Calculated properties

Within AM05, BaCaGa₆GeSi in Amm2 (remark: doubtful: it includes the strain energy of another functional's geometry) is found to have an alloy formation enthalpy from the Amm2 parent compounds Ba₂Ga₆SiGe and Ca₂Ga₆SiGe of 6.137 meV atom⁻¹.